Ta_5 cluster adsorbed on Mo(110), lowest in energy among the heaped or upright isomers by r2SCAN+rVV10 -> shortest Ta-Ta distance in the cluster 2.48 Å, shortest bond length to surface Mo 2.44 Å, net Bader charge of the cluster 0.87 e, Hirshfeld-partitioned net spin moment on the supported cluster 0.0 Bohr magnetons, binding energy of the cluster to the surface, relative to the free cluster in the same frozen geometry (positive if bound) 19.96 eV
amorphous In-Ga-Zn oxide (In:Ga:Zn = 10:1:1), O atom (bonded to 4 In; 2.87 Å from the defect) at an O vacancy holding two H (charge 0; as two H on metals; the missing O was bonded to 3 In; nearest metals In at 1.7 Å, In at 2.3 Å, In at 2.3 Å, In at 3.1 Å and In at 3.6 Å) by LAK on r2SCAN geometries (remark: such values missed their lab check; a learned potential made the glass) -> ¹⁷O quadrupolar coupling constant C_Q 2.20 MHz
the gas-phase dissociative electron attachment e⁻ + N2H2 → N2H + H⁻, parent molecule: diazene by PBE0-D3(BJ)//ωB97X-D3(BJ) (remark: not checked against measurements) -> 0 K thermochemical threshold energy 1.92 eV
ligand substitution in water ([Cu(H<sub>2</sub>O)<sub>4</sub>]⁺ + C<sub>4</sub>H<sub>5</sub>NO<sub>4</sub>²⁻ ⇄ [Cu(C<sub>4</sub>H<sub>5</sub>NO<sub>4</sub>)(H<sub>2</sub>O)]⁻ + 3 H<sub>2</sub>O), ligand, in any protonation state: iminodiacetate by DLPNO-CCSD(T)/CBS//B3LYP-D4 plus ωB97M-V/SMD solvation with no outer waters (remark: the same calculation in ωB97M-V/SMD missed its lab check; the method's mean absolute error on like measurements is 9.5 log units) -> decadic logarithm of the complexation constant at 25 °C 13.9
amorphous HfO<sub>2</sub> after Br-for-OH substitution at 1.7 nm⁻², from an initial OH coverage of 6.7 nm⁻², reaction OH(surface) + 1/2 Br2(g) → Br(surface) + 1/2 O2(g) + 1/2 H2(g), cell area 1.20 nm² by RPBE//r2SCAN+rVV10 (remark: not checked against measurements; a rebuilt layer, which a real surface needn't reach; one patch of a glass that a learned potential made) -> average reaction energy from zero to this coverage 1.33 eV
reduced-density amorphous InGaZnO<sub>4</sub> (ρ = 5.53 g cm⁻³), In atom (bonded to 5 O; 3.26 Å from the defect) at an O vacancy holding one H (charge +1; as H on metal; the missing O was bonded to 2 In and 1 Ga; nearest metals In at 2.0 Å, In at 2.2 Å, Ga at 2.9 Å, Ga at 3.1 Å and Zn at 3.2 Å) by r2SCAN meta-GGA (remark: such values missed their lab check, which had only other elements; a learned potential made the glass) -> ¹¹⁵In NMR quadrupolar coupling parameter C_Q -73 MHz, quadrupolar asymmetry 0.27
aqueous-phase H<sub>3</sub>PO<sub>4</sub> attack cleaving the B–O linkage of a B(OH)F-OSi(OH)<sub>3</sub> cluster representing borosilicate glass, 3 additional explicit H₂O, etchant at 1 mol L⁻¹, associative reaction path by ωB97M-V/SMD//B3LYP-D4 (remark: this method missed its lab check) -> ΔE<sub>el</sub>(separated reactants → reactant complex) -48.8 kJ mol⁻¹, electronic energy of the first saddle point (B–O bond making with 2 H transfers) relative to the separated-reactant asymptote -44.7 kJ mol⁻¹, electronic energy of INT1 (adduct) relative to the isolated reactants -81.3 kJ mol⁻¹, electronic energy of the transition state involving 2 hydrogen transfers (TS2) referenced to the infinitely separated reactants -35.9 kJ mol⁻¹, electronic energy of the addition intermediate Int2 relative to the separated-reactant asymptote -46.1 kJ mol⁻¹, ΔE(TS3, B–O cleavage) relative to isolated reactants -37.8 kJ mol⁻¹
gaseous AlH2(CF3)⁻, doublet, anion of: dihydrido(trifluoromethyl)aluminium by ωB97X-D3(BJ) -> net Hirshfeld charge on the Al atom -0.07 e, Hirshfeld partial charge on each hydrogen atom -0.23 e, q<sub>Hirshfeld</sub>(CF3) -0.47 e, Hirshfeld spin population ρ<sub>spin</sub>(Al) 0.82, Hirshfeld spin population ρ<sub>spin</sub> of each H 0.05, spin population on CF₃ (Hirshfeld) 0.08
(001) surface of SnF<sub>4</sub>, reaction Sn(hfac)4* → Sn vacancy + Sn(hfac)4(g) at a top Sn atom (originally bonded to 6 F), cell area 1.65 nm² by ωB97M-V//r2SCAN+rVV10 (remark: not checked against measurements; a state may be metastable) -> ΔE<sub>des</sub> of the etch product 1.44 eV
F-terminated α-Al<sub>2</sub>O<sub>3</sub>(0001) (10.2 F/nm²), reaction Al(NMe2)* + 2 F* → Al vacancy + AlF2(NMe2)(g) at a top Al atom (originally bonded to 3 F and 3 O), with surface reconstruction, 1.37 nm² surface cell by rev-vdW-DF2//r2SCAN+rVV10 (remark: not checked against measurements; the starting site has a lower form; the surface has many rebuilt forms, and lower ones may exist) -> ΔE<sub>des</sub> of the etch product 4.86 eV
gas-phase reaction MoCl5(NHMe2) → MoCl5 + HNMe2 by ωB97M(2)//PBE0-D3(BJ) (remark: this method missed its lab check) -> bond dissociation enthalpy (BDE) at 298 K 123.9 kJ mol⁻¹
amorphous mixed oxide of indium, gallium and zinc in the atomic proportions 1:3:2, O atom (bonded to 1 In and 3 Zn at 1.94 to 2.14 Å), defect-free, melt-quenched sample 2 by r2SCAN meta-GGA (remark: such values missed their lab check; a learned potential made the glass) -> ¹⁷O quadrupolar coupling constant C_Q -2.63 MHz, quadrupolar asymmetry 0.58
Cr on Te's site in free-standing monolayer 2H-MoTe2 by dielectric-dependent range-separated hybrid r2SCAN (remark: such values missed their lab check) -> (+1/0) thermodynamic transition level above the valence band edge 0.41 eV, donor ionization energy (+1/0) 1.49 eV, position of the +1/0 defect transition level relative to E<sub>vac</sub> -4.99 eV, acceptor ionization energy (0/−1) 1.05 eV, (0/−1) thermodynamic transition level below the conduction band edge 0.85 eV, position of the 0/-1 defect transition level relative to E<sub>vac</sub> -4.35 eV
reaction Ti(N(CH3)2)2(NH3)Cl* → Ti(N(CH3)2)2(NH3)* + Cl* on N/Ti-terminated TiN(100) by harmonic transition-state theory on rev-vdW-DF2 (remark: this method missed its lab check on barriers) -> log10 k<sub>fwd</sub> (s⁻¹) at 200 °C 5.2, log10 k<sub>fwd</sub> (s⁻¹) at 300 °C 6.5, log10 k<sub>fwd</sub> (s⁻¹) at 400 °C 7.5, log10 k<sub>b</sub> (s⁻¹ per site, unit coverages) at 300 °C 12.0
gas-phase electron-impact dissociative ionization e + Y(SH)<sub>3</sub> → Y(SH)<sub>2</sub>⁺ + SH + 2e by CCSD(T)//ωB97X-D3(BJ) (remark: not checked against measurements) -> 0 K thermochemical threshold energy 10.37 eV
gas-phase ion-pair formation e⁻ + SbMe2(NHMe) → SbMe(NHMe)⁺ + CH3⁻ + e⁻ by ωB97M-V//ωB97X-D3(BJ) (remark: not checked against measurements) -> 0 K thermochemical threshold energy 8.97 eV
Pca2₁ ZrO<sub>2</sub> with 6.25% Al on cation sites, compensated by vacancies on 1.56% of O sites, (111) epitaxial film, biaxial strain of +1%, alloy modelled by one Zr<sub>30</sub>Al<sub>2</sub>O<sub>63</sub> SQS, spatially uniform switching by oxygen transit through the metal planes, via Pbcm by HSE06 on r2SCAN+rVV10 geometries (remark: not checked against measurements) -> ferroelectric switching barrier 172.1 meV per formula unit
densified amorphous SiO2 by PBEsol on r2SCAN+rVV10 cells (remark: the glass is a bond-switching model) -> calculated band gap including tail states 5.62 eV
ethanethiol/Cu(100) adsorption system with a bare substrate surface, molecular adsorption, coverage 0.99 nm⁻² by rev-vdW-DF2 -> min. d(S–Cu), adsorbate S to surface Cu 2.30 Å
few-layer WSe<sub>2</sub> (N = 3, stacking order AbA BcB AbA), stacking written from the bottom layer up, anion sites capitalized, field D/ε0 applied normal to the layers, positive toward the top, no relaxation in the field by HSE06 on r2SCAN+rVV10 geometries (remark: not checked against measurements) -> electronic contribution to the vertical polarizability per unit area over ε_0 (field derivative of the potential step) 16.50 Å
bare W(110) surface, reaction WOCl4 → WOCl* + Cl* + Cl* + Cl* (in which further bonds part too), A = 1.13 nm², P = 10 Pa by transition-state theory on r2SCAN+rVV10 (remark: this method missed its lab check on sticking probabilities; an upper limit; no saddle was found; other bonds change too; the adsorbed molecule has a nearly broken bond) -> log10 of the net rate per site in s⁻¹ at 150 °C, ignoring competing reactions 4.1, log10 of the net rate per site in s⁻¹ at 250 °C, ignoring competing reactions 4.1, log10 of the net rate per site in s⁻¹ at 350 °C, ignoring competing reactions 4.1, log10 of the net rate per site in s⁻¹ at 450 °C, ignoring competing reactions 4.0
pristine Al(111), Si atom (in C2H6Si; bonded to 2 C, and to 2 Al of the surface) of the adsorbed product of the step SiMe3* → SiMe2* + Me* (earlier: SiMe3(NMe2) dissociates at its bond to NMe2), adsorbate coverage of 0.91 per nm² by PBEsol ΔSCF on r2SCAN+rVV10 geometries (remark: not checked against measurements; the product may have lower forms) -> core-level Si 2p3/2 binding-energy shift (relative to Si bonded to N and 3 C in gaseous SiMe3(NMe2), after adding the adsorbate-free surface's work function) -2.46 eV
reaction Ti(CH3CH(CH3)O)* → Ti* + CH3CH(CH3)O* on Si-terminated C54-TiSi2(111) by harmonic transition-state theory on r2SCAN+rVV10//rev-vdW-DF2 (remark: the same calculation in rev-vdW-DF2 missed its lab check on barriers; no saddle was found on the path) -> log10 k<sub>fwd</sub> (s⁻¹) at 200 °C 0.0, log10 k<sub>fwd</sub> (s⁻¹) at 300 °C 2.3, log10 k<sub>fwd</sub> (s⁻¹) at 400 °C 3.9, log10 k<sub>b</sub> (s⁻¹ per site, unit coverages) at 300 °C 10.2
cubic indium(III) oxide, Rh incorporated on the In sublattice, ground-state structure at each charge state q by r2SCAN meta-GGA (remark: not checked against measurements) -> charge-state +2 relaxation volume, Fermi level pinned to the valence band edge -4.1 Å3, relaxation volume (charge state +2, electron reservoir at the CBM) 6.7 Å3
Pt at the coincidence interface of Cu(111) with bcc Ta(110), one solute atom per 0.78 nm², matched at 14:10 surface cells, rotated by 10.2°, Ta strained by 3.1% and -2.7% by DFT (PBEsol) (remark: not checked against measurements; an idealized interface, with no sites tried inside the Ta) -> E<sub>seg</sub> at the most favorable segregation site, relative to a substitutional site in bulk Cu (negative if bound) -0.73 eV
an isolated pair of neutral Ti and Ba atoms, lowest electronic state found, spin-unrestricted by scalar-relativistic r2SCAN (remark: spin-contaminated, so the true ground state's may differ) -> 2M_S at R = 0.45 Å 2
amorphous oxide of In and Zn in the atomic ratio 1:1, In atom (bonded to 6 O; 2.69 Å from the defect) at interstitial H (charge +1; as a hydroxyl; nearest metals In at 2.5 Å, In at 2.7 Å, In at 2.7 Å, Zn at 2.8 Å and Zn at 2.9 Å) by HSE06 on r2SCAN geometries (remark: such values missed their lab check, which had only other elements; a learned potential made the glass; includes a lasting rearrangement of the glass; the sign means little, as η is near 1) -> ¹¹⁵In NMR quadrupolar coupling parameter C_Q 163 MHz
N2H4 adsorbed on bare NiSi(010), in the setting Pnma, whose b is the shortest axis, coverage 0.89 per nm², intact by r2SCAN+rVV10 (remark: the thin slab distorts; the surface is metastable, as it has a lower form; at best metastable, as a reacted form is lower in r2SCAN+rVV10) -> surface distortion energy 0.05 eV, adsorbate deformation energy 0.14 eV, interaction energy between the distorted adsorbate and distorted surface -1.80 eV, non-local van der Waals contribution to the adsorption energy -0.24 eV, ZPE change on adsorption 0.07 eV, highest harmonic ν̃ of the adsorbate 3444 cm-1
amorphous mixed oxide of indium, gallium and zinc in the atomic proportions 3:1:2, Ga atom (bonded to 4 O; 2.78 Å from the defect) at an O vacancy holding two H (charge 0; as two H on metals; the missing O was bonded to 1 In, 1 Ga and 2 Zn; nearest metals Zn at 1.9 Å, Ga at 1.9 Å, Zn at 2.2 Å, In at 2.8 Å and Ga at 3.4 Å) by r2SCAN meta-GGA (remark: such values missed their lab check; a learned potential made the glass) -> ⁷¹Ga QCC (C_Q) 20.9 MHz, quadrupolar asymmetry 0.45
MoCl<sub>5</sub> on clean RuAl(110), molecular adsorption, coverage 1.00 nm⁻² by r2SCAN+rVV10 (remark: at best metastable, as a reacted form is lower in r2SCAN+rVV10) -> min. d(Mo–Al), adsorbate Mo to surface Al 2.58 Å, min. d(Cl–Ru), adsorbate Cl to surface Ru 2.37 Å, largest Mo-Cl bond length change, adsorbed minus free molecule 0.223 Å
zero-bias MIM junction of FE Hf<sub>0.5</sub>Zr<sub>0.5</sub>O<sub>2</sub>(001) (Pca2_1) with Mo(110) on both sides, 8 cation planes thick, ordered alloy, bcc Mo strained to fit the film, abrupt single-domain model, polarization counted from cubic fluorite, polarized from bottom to top, with one O vacancy between cation planes 4 and 5 from the bottom, on a site that is threefold in the bulk, one per 79 Å², neutral cell by LDA on r2SCAN+rVV10 geometries (remark: not checked against measurements) -> vacancy formation energy E<sub>f</sub> (O<sub>2</sub> reference at 0 K, no correction) 6.74 eV
a-Si<sub>3</sub>N<sub>4</sub> surface bearing 4.3 NH<sub>2</sub> groups and 4.3 NH groups per nm², (benzene)(1,3-cyclohexadiene)ruthenium adsorbed on a full inhibitor layer of acetic acid (bound by AcOH + NH2* → C2H3O2* + NH3; 4.3 per nm²), less one molecule per cell,, supercell area of 1.16 nm² by r2SCAN+rVV10 (remark: not checked against measurements; one patch of a glass that a learned potential made; the slab has a lower form) -> molecular adsorption energy (negative if bound) -0.87 eV